DFT results

1. HBr on Mo(111): r²SCAN+rVV10//rev-vdW-DF2 (remark: the same calculation in rev-vdW-DF2 missed its lab check on binding energies) harmonic ΔG_ads at 200 °C, 10 Pa 0.52 eV, harmonic ΔG_ads at 300 °C, 10 Pa 0.73 eV, harmonic ΔG_ads at 400 °C, 10 Pa 0.94 eV